formula; case; theory; remark; log10(R_Ru(0001)/R_SiOCH) for uptake at 150 °C; log10(R_Ru(0001)/R_SiOCH) for uptake at 250 °C; log10(R_Ru(0001)/R_SiOCH) for uptake at 350 °C
clean Ru(0001) vs. methylated amorphous SiO₂ as a proxy for SiOCH, with Si-CH₃ and OH densities of 2.8 and 1.4 nm⁻²; initial uptake of bis(acetylacetonato)dicarbonylruthenium with no inhibitor, p_precursor = 10 Pa; transition-state theory on rev-vdW-DF2//r2SCAN+rVV10 (no better than guessing on published processes); "this method missed its lab check on sticking probabilities; first steps on ideal surfaces, not a film's selectivity; one patch of a glass that a learned potential made; the slab may have a lower form; this approach missed its lab check on selectivity; uptake on Ru(0001) may be too high"; 12.4; 11.4; 10.7